Q: What does r²SCAN give for orthorhombic manganese iron boride (MnFeB2) (space group #38) (+3% biaxial strain in the (001) plane)?
A: The longest Fe–X distance (X = first-shell neighbor) is 2.230 Å and the perpendicular strain ε⊥ along the (001) normal is -1.225 %.

Task: estimate the HSE06 result for monoclinic rubidium iron selenide (RbFeSe2) (space group #15) (-0.8% biaxial strain in the (010) plane).
Answer: longest Fe–X distance (X = first-shell neighbor) 2.382 Å and perpendicular strain ε⊥ along the (010) normal 0.549 %

Task: estimate the r²SCAN result for orthorhombic strontium iron oxide (Sr3Fe2O5) (space group #71) (at 4 GPa).
Answer: longest Fe–X distance (X = first-shell neighbor) 1.965 Å and relative volume change -3.963 %

Task: estimate the r²SCAN result for monoclinic iron chromium sulfide (FeCr2S4) (space group #12) (at 3 GPa).
Answer: longest Fe–X distance (X = first-shell neighbor) 2.265 Å and relative volume change -2.280 %